3-atom Ti nucleus on an Ag(111) substrate (energetically best arrangement flat on the substrate) was studied in r2SCAN+rVV10, where its shortest intracluster Ti–Ti distance equals 2.46 Å, its nearest-neighbour distance to surface Ag equals 2.74 Å, its Q_Bader of the cluster equals 1.71 e, its sum of the Hirshfeld spin moments of the cluster atoms equals 4.8 μB and its metal–support adhesion energy of the whole cluster, with the free cluster held in its adsorbed shape (positive if bound) equals 6.32 eV.